Within ωB97M-V/SMD//B3LYP-D4, Sn(OH)F₂–OSn(OH)₃ + H₃O⁺(aq) (Sn–O acid hydrolysis, SnO₂ cluster model) (3 extra explicit H2O, [etchant] = 1 M, hydrolysis pathway) (remark: this method missed its lab check; the change with temperature is unreliable; the metal has fewer neighbors than in many solids, so may react far more easily than its film; the metal may hold too few waters; ωB97M-V's barriers on metals are below measured ones; forms with a further bridge, which can be much lower, were left out) is found to have a Gibbs energy barrier at 80 °C (largest rise from the reactants or any minimum reached first) of 63.5 kJ/mol, a log10 of the Eyring rate per bond in s⁻¹ (80 °C, 1 mol/L of etchant) of 3.5, a Gibbs energy barrier at 160 °C (largest rise from the reactants or any minimum reached first) of 65.1 kJ/mol and a log10 of the Eyring rate per bond in s⁻¹ (160 °C, 1 mol/L of etchant) of 5.1.

the reaction in water in which H₂O₂ oxidizes the Si–H bond of Si(SiH₃)₃–H (a molecular model of silicon) (2 additional explicit water molecules, 1 M etchant, stepwise oxidation) was studied in ωB97M-V/SMD//B3LYP-D4 (remark: this method missed its lab check; the change with temperature is unreliable), where its Gibbs energy barrier at 80 °C (largest rise from the reactants or any minimum reached first) equals 150.6 kJ/mol and its log10 of the Eyring rate per bond in s⁻¹ (80 °C, 1 mol/L of etchant) equals -9.4.